Simulation summary

Calculations on SiO2 with the CAN topology at 345 K and 1 bar with PBE-D3(BJ) yield an excess energy over the quartz structure of 10.4 kJ/mol per T.
Calculations on AlPO4 with the CAN topology at 440 K and 3 bar with PBE-D3(BJ) yield an excess energy over the quartz structure of 10.4 kJ/mol per T.